According to r²SCAN+rVV10, B-doped rutile TiO2 with 1 B replacing Ti and 1 interstitial H per 16 formula units (lowest arrangement found, stress-free, space group P1) (remark: not checked against measurements; the rutile cell can't hold a distortion that may lower it) has a CN_eff(B) of 3, a maximum deviation of boron from its ideal crystallographic position of 1.17 Å, a maximum deviation of oxygen from its ideal crystallographic position of 0.31 Å, a mean distance between hydrogen and its coordinating neighbours of 0.981 Å, a min. H bond length of 0.981 Å and a CN_eff(H) of 1.